- Ag (space group Fm-3m): RPBE + Boltzmann transport with electron-phonon scattering (remark: the same calculation in r2SCAN missed its lab check on Hall coefficients for a constant mean free path) ordinary Hall effect (OHE) coefficient at 295 K (weak field, negative for electrons) -0.955 ×10⁻¹⁰ m³/C, μ_Hall (T = 295 K, e-ph scattering only) 44 cm²/(V s)
- a-InGaZnO (In:Ga:Zn = 10:1:1), H atom (of a hydroxyl; nearest O at 0.992 and 1.69 Å; its O has In at 2.12 Å (which has 6 O), In at 2.12 Å (5 O)) at interstitial H (charge -1; as a hydroxyl; nearest metals In at 2.6 Å, In at 2.6 Å, In at 2.6 Å, In at 2.7 Å and In at 3.4 Å): DFT-r2SCAN (remark: such values missed their lab check, which had only other elements; a learned potential made the glass; it may ionize in a larger cell; metals trap two of the electrons, and in HSE06 such forms are almost never as stable as charge +1) ²H quadrupolar coupling constant (C_Q) 0.210 MHz, EFG asymmetry parameter η 0.10
- polar orthorhombic (Pca21) HfO2 with Sr on 3.12% of the cation sites and compensating vacancies on 1.56% of the O sites, (001) film at -1% biaxial strain, one quasi-random Hf31SrO63 cell, uniform polarization reversal through the tetragonal structure: r2SCAN+rVV10 (remark: not checked against measurements; the tetragonal structure is distorted) polarisation switching barrier 75.4 meV per formula unit, ΔE between final and initial polarization states, E_final − E_initial, with dopants kept on their original sites 34.3 meV per formula unit, spontaneous polarization Ps (half the switched charge along c) 52.2 μC cm⁻²
- Ga dangling bond back-bonded to three N atoms near the Al2O3/Al0.25Ga0.75N(0001) interface, 0.9 Å into the Al0.25Ga0.75N from interface 1, the Ga face, (0001), of Al0.25Ga0.75N against Al2O3, total charge 0, reaction: Ga-H + H2O → Ga-OH + H2: DFT-r2SCAN (remark: one path at one site in one model; not checked against measurements) relative energy of the initial configuration (zero: neutral passivated defect alone + gaseous H2O) 0.43 eV, energy of the activated complex (ref. charge-neutral passivated site alone and free H2O) 1.20 eV
- gaseous BCl3(OMe2), name: trichloro(dimethyl ether)boron: B2GP-PLYP-D3(BJ)//ωB97X-D3(BJ) (remark: not checked against measurements; an electronic state is unsure; not a one-electron transition, so may not be a spectrum's first strong band) VDE of the anion (dissociated into weakly bound fragments) 5.81 eV
- diamond(111), with one H on each top C atom, reaction C-H* + HfCl4 → C-HfCl3* + HCl (ligand exchange on a hydrogen-ended surface), 0.88 nm² surface cell: r2SCAN+rVV10 ZPE contribution to the surface reaction barrier Ea, referenced to the adsorbed reactant -0.16 eV, zero-point energy correction to the transition-state energy relative to the separated reactants -0.15 eV, ΔZPE_ads before reaction 0.01 eV, change in zero-point energy from the separated reactants to the separated products -0.18 eV
- a 3-atom Mo cluster on Co(0001), lowest form found, unreacted with the surface: RPBE (remark: the same calculation in r2SCAN+rVV10 missed its lab check) binding energy per atom relative to isolated adatoms (positive = bound) 0.80 eV, single-atom removal energy, referenced to an isolated adatom on the surface 1.39 eV, excess energy per atom relative to the bulk metal 1.44 eV, binding energy per atom relative to free atoms (positive = bound) 4.21 eV
- interstitial-type H defect near the boundary of non-crystalline Al2O3 on non-crystalline InGaZn4O7, 6.9 Å from interface 2 in a-InGaZn4O7, bonded to 1 O for q = +1 and to 1 In + 1 Zn for q = -1: DFT-r2SCAN (remark: one site in one model; shallow levels aren't counted; includes a wider rearrangement of the stack) lowest-formation-energy charge state across the whole amorphous InGaZn4O7 band gap 1 e
- amorphous Al2O3 with 7.2 OH per nm², H2 adsorbed on a full inhibitor layer of methanesulfonic acid (bound by MeSO3H + OH* → CH3SO3* + H2O; 3.6 per nm²), 1.11 nm² cell, gas at 10 Pa: transition-state theory on r2SCAN+rVV10 (remark: this method missed its lab check on layers' densities and losses; one patch of a glass that a learned potential made; the reference surface relaxed to a lower form; the slab has a lower form) log10 of the equilibrium fractional coverage by the intact molecule at 250 °C, ignoring reactions -7.9
- methylated a-SiO2 slab modeling SiOCH, bearing 2.8 Si-CH3 groups and 1.4 OH groups per nm², reaction [C2H3O2]* + Ta(NMe2)5 → NMe2* + [C2H3O2]Ta(NMe2)4 (Ta(NMe2)5 = pentakis(dimethylamido)tantalum) at a full inhibitor layer of acetic acid (bound by AcOH + OH* → C2H3O2* + H2O; 0.7 per nm²), A = 1.45 nm², P = 10 Pa: transition-state theory on ωB97M-V//r2SCAN+rVV10 (remark: not checked against measurements; one patch of a glass that a learned potential made; the slab may have a lower form; with estimated vibrations) log10 k_fwd (k_fwd in s⁻¹, adsorbed reactant) at 250 °C -4.7
- amorphous phase of InGaZnO4 (270 K/ps quench), O atom (bonded to 1 In, 1 Ga and 1 Zn; 3.13 Å from the defect) at an O vacancy (charge +2; the missing O was bonded to 2 In and 2 Zn; nearest metals Zn at 1.6 Å, Zn at 1.9 Å, In at 2.5 Å, In at 2.6 Å and Ga at 3.0 Å): HSE06 on r2SCAN geometries (remark: such values missed their lab check; a learned potential made the glass; includes a lasting rearrangement of the glass) ¹⁷O QCC (C_Q) 5.96 MHz
- substitutional Ag on the W site in amorphous W4N, site-averaged: DFT-r2SCAN (remark: a learned potential made the glass) Bader charge of Ag -0.50 e, QTAIM atomic volume of Ag 16.4 Å3, magnetic moment of Ag 0.0 Bohr magnetons, NN distance around Ag 2.50 Å
- phosphosilicate glass (PSG) with P:Si = 1:8 (Si32P4O74 model), reaction P-O + NH3 → P-NH2 + H-O of one molecule with one P-O bond, at one 1.55 Å bond picked as typical, with the attacked P bonded to 4 O, and the leaving O to 1 P and 1 Si at an angle of 147° to the bond, before the molecule comes: r2SCAN+rVV10 (remark: the glass is a bond-switching model) Bader charge on P at the site of attack 3.77 e, net atomic charge of the leaving O from Bader analysis -1.60 e
- the reaction HF* + O* → OH* + F* on Rh(111): r2SCAN+rVV10//rev-vdW-DF2 (remark: not checked against measurements; the slab's lower magnetic state isn't used) ΔE of reaction with adsorbates at infinite separation -0.18 eV
- CH3C(N)NH2 on Al/Co-terminated CoAl(110): r2SCAN+rVV10//rev-vdW-DF2 (remark: the same calculation in rev-vdW-DF2 missed its lab check; the slab's lower magnetic state isn't used) E_form (ref. CH4(g), NH3(g), H2(g)) 1.07 eV
- adsorbed HfCl4 on bare Cu(100), non-dissociative adsorption, θ = 0.99 nm⁻²: RPA@PBEsol//r2SCAN+rVV10 (remark: not checked against measurements) adsorbate binding energy Eb (more negative = stronger binding) -1.15 eV
- 3-atom Au cluster on a single sheet of h-BN, unreacted adsorbed state: rev-vdW-DF2 (remark: the same calculation in r2SCAN+rVV10 missed its lab check; the flat form may be barely stable, or a saddle; the flat form isn't level) energy of the heaped or upright form less the flat-lying form -0.31 eV
- the gas-phase dissociative ionization e⁻ + GaHMeCl → GaHCl⁺ + CH3 + 2 e⁻: B2GP-PLYP-D3(BJ)//ωB97X-D3(BJ) (remark: not checked against measurements) thermochemical onset at 0 K 10.66 eV
- the Σ43 (335)[1-10] symmetric tilt grain boundary in CsCl-type IrAl: r2SCAN + Landauer transport (remark: this method missed its lab check on pure metals' clean boundaries; may not be converged) ASR (area-specific resistance) 3.93 fΩ m², electron reflection coefficient R (mean) 55.0 %, G/A (Landauer) 0.1397 ×10¹⁵ S/m²
- hydroxylated bixbyite In2O3(111) with 3.4 bridging OH/nm², reaction O-H* + MoO2Cl2 → O-MoO2Cl* + HCl (first ligand exchange), 1.78 nm² surface cell: HSE06-D3(BJ)//r2SCAN+rVV10 (remark: not checked against measurements) ΔE_rxn from the separated reactants to the separated products -1.29 eV, reaction energy ΔE, separated reactants → separated products, at the most favorable site found -1.44 eV, E_rxn with the gaseous product still adsorbed, relative to the separated reactants -1.63 eV, desorption energy of the gaseous product 0.34 eV
- SiClI3* → SiI3* + Cl* on the Si-terminated CoSi2(111) surface: harmonic transition-state theory on rev-vdW-DF2 (remark: this method missed its lab check on barriers) log₁₀ of the forward rate constant kf (s⁻¹) at 200 °C 4.4, log₁₀ of the forward rate constant kf (s⁻¹) at 300 °C 6.0, log₁₀ of the forward rate constant kf (s⁻¹) at 400 °C 7.1, log10 of the reverse reaction rate per site in s⁻¹ at unit coverages and 300 °C -3.0, log10 of the reaction probability per gas-surface collision at 300 °C -5.8
- Ni substituting for W at the Σ7 (321)[-111] symmetric tilt grain boundary in bcc W, one Ni atom per 0.38 nm² of boundary, pulled along its normal at 0 K with the lateral lattice held, 60-site bicrystal 5.5 Å across at its narrowest with boundaries 13 Å apart: DFT-PBEsol (remark: not checked against measurements; too small to tell from the scatter between runs) ideal tensile strength change Δσ_max/σ_max(clean GB) -0.1 %
- SiGe (F-43m) with Tl on 3.12% of the Ge sites (7.3×10²⁰ cm⁻³), ordered alloy, periodic array of neutral dopants, at the undoped r2SCAN lattice, no spin-orbit coupling: TASK on r2SCAN geometries (remark: the same calculation in HSE06 missed its lab check) theoretical energy gap change due to doping, between the band edges of host character -0.152 eV
- bare Cu2O(111) surface, reaction Cu* + TiF4(g) → [1 Ti in Cu's place, with 3 F adsorbed]* + CuF(g) at a top Cu atom (originally bonded to 1 O), 1.24 nm² surface cell: r2SCAN+rVV10 (remark: not checked against measurements; a state may be metastable; its electronic state is in doubt; the new atom lies far from the old one's site) reaction energy of the conversion 1.93 eV
- the gas-phase dissociative ionization e⁻ + MoCpMe → MoCp⁺ + CH3 + 2 e⁻: B2GP-PLYP-D3(BJ)//ωB97X-D3(BJ) (remark: not checked against measurements) thermochemical onset at 0 K 8.79 eV
- [Cu(C3H4N2)2]+ in water, linear, singlet, ligand bound by 2 ring N, protonated at ring N ×2; ligand, in any protonation state: pyrazole: ωB97M-V/SMD//B3LYP-D4 with no outer waters HOMO energy level (E_HOMO) -9.464 eV, ε_LUMO (orbital may be diffuse) 0.803 eV, solvation energy ΔE_solv in implicit solvent -211.4 kJ mol⁻¹, μ about the COM 3.97 D
- reaction Al(acac)(CH3)* → Al(CH3)* + acac* on Mo(110), acac: acetylacetonate: rev-vdW-DF2 (remark: DFT didn't follow the whole path) Al-O bond length in the transition state (breaking bond) 2.24 Å, modulus of the imaginary harmonic frequency of the transition structure on a rigid slab 82 cm-1, q_ads(TS), net Bader charge -1.18 e, ZPE difference between transition state and initial state 0.01 eV
- dissociation C4H6O6 ⇌ C4H5O6⁻ + H⁺ in water, ligand, in any protonation state: L-tartrate: DLPNO-CCSD(T)/CBS//B3LYP-D4 plus ωB97M-V/SMD solvation with no outer waters and a literature proton hydration energy (remark: the same calculation in ωB97M-V/SMD missed its lab check; the method's mean absolute error on like measurements is 3.2 log units) dissociation constant (pKa, 25 °C) 4.0
- gas-phase reaction S(OMe)2 → S(OMe) + OMe: PBE0-D3(BJ) r(S-O), leaving ligand, reactant geometry 1.628 Å, total Mayer-Wiberg bond order to the leaving ligand 0.91, relaxed force constant of the breaking bond 409 N/m, Bader charge of the leaving ligand in the reactant -0.57 e, De to unrelaxed fragments 274 kJ mol⁻¹
- the gas-phase dissociation RhMeF2 → RhF2 + CH3: PBE0-D3(BJ)//ωB97X-D3(BJ) (remark: not checked against measurements) BDE at 0 K 1.83 eV
- bare Ru(0001), ordered monolayer of the phosphonic acid C6H7O3P (R-PO(OH)2 → RPO3H* + ½ H2, R = phenyl), 4.54 molecules per nm², 2 per cell: BEEF-vdW on rev-vdW-DF2 geometries (remark: not checked against measurements) average reaction energy per adsorbate (uncoated surface and gas as reference, negative = favourable) -1.67 eV, work function of the bare surface 5.23 eV
- polar orthorhombic (Pca21) HfO2 with Y on 3.12% of the cation sites and Nb on 3.12% of the cation sites, stress-free, one quasi-random Hf30YNbO64 cell, lowest unconstrained path found for polarization reversal in 32 formula units: HSE06 on r2SCAN+rVV10 geometries (remark: not checked against measurements) polarisation switching barrier 67.4 meV per formula unit